First-principles data

Calculations on orthorhombic KScCl4 in Pbcn with r2SCAN+rVV10 yield a mean K Bader volume of 21.8 Å3, a mean Sc Bader volume of 9.7 Å3 and a mean Cl Bader volume of 34.7 Å3.

With r2SCAN meta-GGA, we obtain for tetragonal Sr2MnZn2As2O2 in I4/mmm a mean Sr Bader volume of 17.2 Å3, a mean Mn Bader volume of 10.9 Å3, a mean Zn Bader volume of 14.6 Å3, a mean As Bader volume of 28.4 Å3 and a mean O Bader volume of 13.8 Å3.